DFT results

1. TiNbN2 (space group Pmm2), carbon incorporated on the nitrogen sublattice (CN) (next to 4 Nb and 2 Ti), 25% C doping: PBEsol mean density of states in a window of roughly ±0.4 eV centred on EF 0.658 states/eV per atom
2. TaWN2 (space group Pmm2), carbon incorporated on the nitrogen sublattice (CN) (next to 4 Ta and 2 W), sublattice concentration 1/16: rSCAN mean density of states in a window of roughly ±0.4 eV centred on EF 0.347 states/eV per atom